Simulation summary

| crystal | case | method | remark | minimum segregation energy over all sites, relative to a substitutional site in bulk RuAl (negative if bound) [eV] |
|---|---|---|---|---|
| Cl-for-Ru substitution at the Σ5 (310)[001] symmetric tilt grain boundary in RuAl of CsCl type | one solute atom per 0.84 nm² | RPBE | not checked against measurements | -1.58 |